Simulation summary

compound, space group, system, functional, result
At2Cl2Cs2Pb, I4/mmm, -, HSE06, formation energy -1.62 eV per atom
Mn6Mo2Si3W, C2/m, -, GGA-PBEsol, volume 11.8 Å³ per atom
Ge3NiPt2Ti2Zr, P1, P1 atomic arrangement with 50% mixed pairs, HSE06, energy relative to the Cm order -3.411 meV/atom
CrMn5Mo4Ni2, C2/m, -, GGA-PBEsol, formation energy -0.09 eV per atom